formula  symmetry  system  functional  remark  result  measured
RbCdGaBr6  P312  on the lattice of RbCdInBr6  HSE06  -  computed energy gap 3.6 eV  -
NiAlGe  F-43m  at 16 GPa  LDA  without LO-TO splitting  ω_max(Γ) 347 cm⁻¹  -
Ag2PdS2  Cmc21  -  SevenNet-l3i5 (machine-learned potential)  doubtful: it relaxed to a cell whose proportions differ from the given one's by over 8%  E_form -0.1 eV atom⁻¹  -
RbAlBrCl5  P1  -  GGA-PBEsol  -  bulk modulus 5 GPa  -
Cd2Zn3S3Se2  Imm2  -  r2SCAN+D3(BJ)-ATM  -  conduction-band effective mass 0.15 m_e  -
ordered Ta0.125Nb0.875  P4/mmm  on the lattice of TaW7  MACE-MPA-0 (machine-learned potential)  -  lowest q = 0 optical phonon frequency ν_opt (minus sign if imaginary) 126.7 cm⁻¹  -
LuCoC2  Amm2  +2.25% shear strain between [001] and [010]  r²SCAN  doubtful: the differences between the cells may be largely numerical noise or rounding; without LO-TO splitting  ω_max(Γ) 1331 cm⁻¹  -
AuCuInGaSe4  I-4  -  PET-OMat-S (machine-learned potential)  -  shear modulus (VRH average) 19.51 GPa; Hill Young's modulus E_H 52.38 GPa; C11 72.38 GPa; C12 48.21 GPa; C13 47.03 GPa; C33 69.89 GPa  -
BaScSe2  R-3m  -  PET-OMat-S (machine-learned potential)  without LO-TO splitting  ω_max(Γ) 203 cm⁻¹  -
CO2  C2  -  GGA-PBEsol  -  density 2.657 g/cm3; ⟨d_NN⟩ 1.384 angstrom; unit-cell parameter a 6.053 angstrom; b-axis length 9.970 angstrom; unit-cell parameter c 4.000 angstrom; interaxial angle β in the conventional cell 114.3 °  CO2 (solid, Pa-3): density = 1.565 g/cm³ (193 K)
LaTaAs  P4/nmm  -  HSE06  -  computed energy gap 0.0 eV  -
Ag3Si2  R-3m  -  GGA-PBEsol  -  electronic density of states near the Fermi level (within about 0.2 eV) 0.289 states/eV per atom  -
ScNi4In  Cmmm  -  MACE-MPA-0 (machine-learned potential)  -  lowest q = 0 optical phonon frequency ν_opt (minus sign if imaginary) -42.88 cm⁻¹  -
PtNiSi2  Pmc21  -  WC  -  computed energy gap 0.0 eV  -
SrCa4O5  C2/m  +1.6% biaxial strain in the (001) plane  HISS  -  computed energy gap 5.9 eV  -
Nb2Ti2GeSi  P4mm  -  GGA-PBEsol  -  computed energy gap 0.0 eV  -